Calculated properties

1. HgZnTeS [R3m]: DFT-r2SCAN density ρ 6.52 g/cm³, formation energy ΔE_cp relative to the most competing phases 228 meV atom⁻¹, crystal binding energy relative to isolated atoms 2.14 eV/atom, electronic density of states at the Fermi level N(E_F) 0.02 per eV per atom